DFT results

P21/c ZrO2 co-doped with 3.12% La on the cation sublattice and 1.56% F on the anion sublattice, zero stress, one Zr31LaO63F special quasirandom structure (SQS) by r2SCAN+rVV10 -> monoclinic angle 99.0 deg, unit-cell volume per cation site 35.44 Å3
Ga/Ta co-substituted ZrO2 (monoclinic, P21/c) with cation fractions of 3.12% and 3.12%, respectively, zero stress, one Zr30GaTaO64 special quasirandom structure (SQS) by r2SCAN+rVV10 -> monoclinic angle 99.0 deg, unit-cell volume per cation site 34.83 Å3
Sr-doped monoclinic HfO2 (P21/c) with Sr on 3.12% of cation sites and charge-compensating vacancies on 1.56% of O sites, lattice-matched to the polar phase's (001) plane under -1% biaxial strain, own minimum-energy orientation, cation disorder from a single Hf31SrO63 SQS by r2SCAN+rVV10 -> monoclinic angle 98.2 deg, unit-cell volume per cation site 33.84 Å3, (σ_xx + σ_yy)/2 with z along the plane normal, tensile positive -5.2 GPa
Er-doped monoclinic HfO2 (P21/c) with Er on 6.25% of cation sites and charge-compensating vacancies on 1.56% of O sites, zero stress, one Hf30Er2O63 special quasirandom structure (SQS) by r2SCAN+rVV10 -> monoclinic angle 99.3 deg, unit-cell volume per cation site 34.70 Å3